{"formula": "Ru (ruthenium metal)", "sg": "P6₃/mmc", "case": "W_Ru-H_i pair, 96-site supercell, 2.00 Å apart, sharing 4 host neighbours, H beside 5 Ru", "xc": "r²SCAN", "shortest H-Ru distance [Å]": 1.89}